Computed values

| compound | symmetry | case | functional | remark | result |
|---|---|---|---|---|---|
| CuTi3 | P4/mmm, tetragonal | (110) face, 8.1 Å slab | DFT (LDA) | - | density of states within about 0.2 eV of the Fermi level 1.516 states/eV per atom |
| AgPdSr2 | - | (110)-oriented film, about 13 Å thick, with copper in place of the outermost silver | DFT (LDA) | doubtful | density of states within about 0.2 eV of the Fermi level 0.516 states/eV per atom |
| Rh3GeBi2 | Cmc21, orthorhombic | (100) face, 5.8 Å slab | rev-vdW-DF2 | - | density of states within about 0.2 eV of the Fermi level 0.738 states/eV per atom |
| La3In2 | Immm | (010) surface, 11.1 Å film | DFT-r2SCAN | - | density of states within about 0.2 eV of the Fermi level 1.051 states/eV per atom |
| HfSbTe4 | C2/m, monoclinic | two-dimensional crystal, 1L | r2SCAN+rVV10 | - | density of states within about 0.2 eV of the Fermi level 0.371 states/eV per atom |
| Pt4Ag | R-3m | (10-11) surface, 4.8 Å film | r2SCAN+D3(BJ)-ATM | - | density of states within about 0.2 eV of the Fermi level 1.261 states/eV per atom |
| Zn3Ag2Au6 | C2/m, monoclinic | (100) face, 4.6 Å slab | SG4 | - | density of states within about 0.2 eV of the Fermi level 0.277 states/eV per atom |
| GaTi2C | R-3m, rhombohedral | - | DFT-r2SCAN | - | density of states within about 0.2 eV of the Fermi level 0.314 states/eV per atom; mean Fermi velocity 4.697 10⁵ m/s |